First-principles data

* ordered ScIn₀.₅Ga₀.₅O₃ in P3̄m1, -1% strain applied along the [0001] axis: GGA-PBEsol lowest ω_opt(Γ) (< 0 if imaginary) 68.78 1/cm
* TaSi in I4₁/amd: optB88-vdW computed band gap Eg 0.00 eV
* MgY₂Sc in P4/mmm: DFT-LDA average DOS within approximately ±0.2 eV of the Fermi level 1.665 states/eV per atom, Fermi-surface average of vF 1.700 10⁵ m/s
* SrMg₃Cd₂ in P6/mmm: rev-vdW-DF2 mean atomic volume 25.9 Å³/atom
* WVZrSnS8 in P-1: HSE lowest ω_opt(Γ) (< 0 if imaginary) -50.82 1/cm
* ZrPt₂SSe₅ in Cm: r²SCAN+rVV10 mean atomic volume 22.3 Å³/atom
* RuPt₂CuAl₂ in P4̄m2: HSE computed band gap Eg 0.00 eV
* MgZr₃ in P6₃/mmc: SG4 mean atomic volume 21.8 Å³/atom